r2SCAN+rVV10 predicts that the reaction Zn* + en(g) → Zn(en)* (en = ethylenediamine) at a top Zn atom (originally bonded to 4 Cl) on δ-ZnCl2(100) (1.82 nm² cell) (remark: not checked against measurements) has an energy change on ligand uptake of -1.43 eV. ωB97M-V//ωB97X-D3(BJ) predicts that gaseous Ru(dmbd)(CO) (name: carbonyl(2,3-dimethylbutadiene)ruthenium) has a ground state multiplicity M of 1. HSE06 on r2SCAN geometries gives an In atom (with a share of the trapped electrons; neighbours O at 2.07, 2.14 and 2.23 Å; nearest metal Zn at 2.59 Å; 2.91 Å from the defect) at interstitial H (charge -1; as a hydroxyl; nearest metals Zn at 2.4 Å, Zn at 2.7 Å, In at 2.7 Å, In at 2.7 Å and In at 2.8 Å) in amorphous 1:3:6 indium-gallium-zinc oxide (remark: such values missed their lab check, which had only other elements; a learned potential made the glass; metals trap two of the electrons, and in HSE06 such forms are almost never as stable as charge +1; includes a lasting rearrangement of the glass) a nuclear quadrupole interaction constant C_Q(¹¹⁵In) of 318 MHz and an EFG asymmetry parameter η of 0.77. PBEsol predicts that monoclinic (P21/c) ZrO2 with La on 6.25% of the cation sites and compensating vacancies on 1.56% of the O sites (stress-free, one quasi-random Zr30La2O63 cell) has a mean static dielectric constant at fixed strain of 21.5, a lowest principal low-frequency permittivity at constant strain, electronic plus ionic of 17.8, an intermediate principal low-frequency dielectric constant at constant strain, ionic plus electronic of 22.6 and a largest principal static relative permittivity ε^S of 24.1. r2SCAN on r2SCAN+rVV10 geometries gives a surface Ti atom (bonded to H and 5 N; 0.1 Å above the adsorbate-free surface's top heavy atom) beside reacted HCl (split into Cl (on Ti) and H (on Ti)) on bare TiN (100) substrate (surface concentration Γ = 0.86 nm⁻²) (remark: other products may be lower) a net Bader charge of the titanium atom in the ground state of 1.89 e and an atoms-in-molecules (AIM) charge on Ti with the core vacancy present and its charge counted of 1.50 e. transition-state theory on rev-vdW-DF2//r2SCAN+rVV10 predicts that the reaction Sn (adatom) + Si (top layer) → Sn (top layer) + Si (adatom) (an adatom's exchange into the top layer) on 2×1-reconstructed clean Si(001) (surface cell area 2.36 nm²) (remark: not checked against measurements; a bare dimer is flat rather than buckled in some state; a structure isn't fully relaxed; its electronic state is in doubt) has a base-10 logarithm of the barrier-crossing rate constant in s⁻¹ at 400 °C of 3.9, a base-10 logarithm of the barrier-crossing rate constant in s⁻¹ at 600 °C of 6.0, a base-10 logarithm of the barrier-crossing rate constant in s⁻¹ at 800 °C of 7.2 and a base-10 logarithm of the barrier-crossing rate constant in s⁻¹ at 1000 °C of 8.1. r2SCAN+rVV10 gives polar Pca2₁ ZrO$_2$ containing Ba on 3.12% of cation sites together with compensating O-site vacancies on 1.56% of O sites ((111)-oriented film at +3% biaxial strain, single Zr$_{31}$BaO$_{63}$ special quasirandom structure, lowest unconstrained polarization-switching path found for 32 formula units) (remark: not checked against measurements) a polarization reversal barrier of 16.3 meV per formula unit. transition-state theory on r2SCAN+rVV10 gives the reaction Hf(NMe2)4 → Hf(NMe2)3* + NMe2* (Hf(NMe2)4 = tetrakis(dimethylamido)hafnium) at a full inhibitor layer of CF3COOH (bound by CF3COOH → C2O2F3* + ½ H2; 6.1 per nm²) on clean Cu(111) surface (at a gas pressure of 10 Pa, in a 1.48 nm² simulation cell) (remark: not checked against measurements; a lower path may exist; from a constrained structure, not a true saddle; the adsorbed precursor is ionized, so this holds only at about one per cell; the inhibitors move aside, over an unknown barrier; with estimated vibrations) a log10 of the prefactor of the reaction from the adsorbed state in s⁻¹ at 250 °C of 9.9 and a log10 of the forward rate constant from the adsorbed state (s⁻¹) at 250 °C of -36.0. harmonic transition-state theory on rev-vdW-DF2 predicts that HCN_ad → CH_ad + N_ad on Al-terminated γ-TiAl (110) (remark: this method missed its lab check on barriers) has a log10 of the forward rate constant in s⁻¹ at 200 °C of 7.4, a log10 of the forward rate constant in s⁻¹ at 300 °C of 8.4, a log10 of the forward rate constant in s⁻¹ at 400 °C of 9.2, a log10 of the reverse reaction rate per site in s⁻¹ at unit coverages and 300 °C of -3.1 and a log10 of the reactive sticking coefficient at 300 °C of 0.0. r2SCAN+rVV10 gives H$_2$Se on the Ru(0001) surface covered by one monolayer of H occupying fcc threefold hollows (non-dissociative adsorption, θ = 0.99 nm⁻²) a slab deformation energy of 0.00 eV, a distortion energy of the adsorbate, E$_{dist}$,ads of 0.00 eV, an interaction energy of adsorbate and substrate frozen in their adsorbed geometries of -0.24 eV, a nonlocal dispersion contribution to the adsorption energy of -0.16 eV, a change in zero-point vibrational energy on adsorption of 0.02 eV and a harmonic wavenumber of the highest-frequency adsorbate mode of 2423 1/cm. r2SCAN+rVV10 gives a free-standing (011) slab of monoclinic (P21/c) ZrO$_2$ with 8 cation layers (ε$_∥$ = +3% (biaxial), no surface passivation) (remark: not checked against measurements) a d_1,2 (cation layers numbered from the surface, mean of both surfaces) of 1.157 Å, a d_2,3 (cation layers numbered from the surface, mean of both surfaces) of 2.300 Å, a d_3,4 (cation layers numbered from the surface, mean of both surfaces) of 1.412 Å and a d_4,5 (cation layers numbered from the surface, mean of both surfaces) of 2.183 Å. ωB97M-V//ωB97X-D3(BJ) gives gaseous SnH2(SiMe3) (name: dihydrido(trimethylsilyl)tin) (remark: not checked against measurements) an IP_ad of 6.59 eV.